Computed values

monoclinic CdNa2Se4Sn in No. 12 by PET-OMat-S (machine-learned potential) -> volume 25 Å³ per atom
gamma-gallium selenide in No. 160, Sb at the Se position (site 1 of 2), -1% biaxial strain in the (0001) plane, 1/14 doping by PBE+D3(BJ) -> energy of substitution 2.0 eV
YTiZr2 in P3m1 by PBEsol -> D(E) averaged from about 0.4 eV below to about 0.4 eV above EF 1.336 states/eV per atom
orthorhombic ordered Sc0.5Al0.5N in No. 59 by PBEsol -> calculated density 4.227 g/cc, average nearest-neighbour interatomic distance 2.074 Å, cell parameter a 3.004 Å, lattice parameter b 4.361 Å, lattice parameter c 5.994 Å, average distance from Al to its 6 nearest neighbors 2.095 Å
rhombohedral ordered Mg0.5Cd0.5SnO3 in No. 146, neutral interstitial Li atom, 40-atom simulation cell, with respect to the elemental phases by PBE -> ΔEf -0.6 eV
AgTcO4 in I41/a, (001) surface, 8.3 Å film by LDA -> surface energy 0.4 J m⁻²
monoclinic AgAl5 in No. 12 by PBE -> calculated E_gap 0.0 eV
InAl3C3 in P-6m2, N substituting for C (5-fold site), 8.33% N by optB88-vdW -> D(E) averaged from about 0.4 eV below to about 0.4 eV above EF 0.208 states/eV per atom
monoclinic ordered MoS0.75Se0.5Te0.75 in No. 8 by PBE+D3(BJ) -> volume 21 Å³ per atom
monoclinic Bi3S3SbTe3 in No. 6, two-dimensional structure, 1-layer-thick film by HSE06@PBE (remark: doubtful) -> electron affinity 4.6 eV
(11-20) trigonal ordered Ta0.5Nb1.5Mo surface in No. 164, 4.6-Å-thick slab by PBE (remark: doubtful: it includes the strain energy of another functional's geometry) -> surface energy 2.4 J m⁻²
MAX-phase CGaMo2, neutral Ga vacancy defect, 32-atom simulation cell, with respect to the elemental phases by PBEsol -> ΔEf 2.2 eV
(11-20) trigonal Pb2S2SeSn surface in No. 156, 8.5-Å-thick slab by PW91 (remark: doubtful: it includes the strain energy of another functional's geometry) -> surface energy 0.2 J m⁻²
monoclinic ordered WSe1.5S0.5 in No. 8, two-dimensional structure, 2-layer by r2SCAN+D3(BJ) -> average nearest-neighbour interatomic distance 2.466 Å, thickness excluding van der Waals radii 9.937 Å, mean interlayer d-spacing 6.519 Å
Pt2GeSi in Pmma by r2SCAN -> D(E) averaged from about 0.4 eV below to about 0.4 eV above EF 0.173 states/eV per atom
(100) orthorhombic ordered W0.5Mo0.5N surface in No. 44, 8.5-Å-thick slab by PBEsol -> D(E) averaged from about 0.2 eV below to about 0.2 eV above EF 0.565 states/eV per atom
trigonal ordered Si0.25Ge0.75O2 in No. 156 by PBE (remark: doubtful: the cell and its end members may not have kept one structure) -> energy relative to the composition-weighted average of SiO2 and GeO2 in their P63/mmc forms 10.57 meV per atom
(010) orthorhombic B4Mn2W surface in No. 71, 4.6-Å-thick slab by PBE -> D(E) averaged from about 0.2 eV below to about 0.2 eV above EF 0.606 states/eV per atom, electron spin polarization in an energy window around EF 11.05 %, maximum site-projected spin moment 2.444 μ_B
monoclinic ordered ZnS0.75Se0.25 in No. 8 by PBE0@PBE -> calculated E_gap 3.7 eV
(10-10) trigonal Au2CuSn3 surface in No. 164, 7.4-Å-thick slab by PBE (remark: doubtful: it includes the strain energy of another functional's geometry) -> surface energy 0.7 J m⁻²
monoclinic GeNaO5Ta in No. 15, neutral O vacancy defect (next to 1 Ge and 1 Ta), supercell of 32 atoms by PBEsol -> average outward relaxation of the first-neighbor shell around the defect -0.127 Å, maximum host-atom displacement 0.387 Å
(11-20) trigonal PdSeTe surface in No. 156, 3.9-Å-thick slab by PBEsol -> surface energy 0.6 J m⁻²
(110) tetragonal Al2IrRh surface in No. 123, 6.3-Å-thick slab by r2SCAN -> average nearest-neighbour interatomic distance 2.549 Å, distance between the top and bottom atomic planes of the slab 4.332 Å, shortest nearest-neighbor distance 2.517 Å
(11-20) rhombohedral ordered HgS0.2Se0.8 surface in No. 160, 4.3-Å-thick slab by PBEsol -> average nearest-neighbour interatomic distance 2.547 Å, distance between the top and bottom atomic planes of the slab 2.663 Å, shortest nearest-neighbor distance 2.461 Å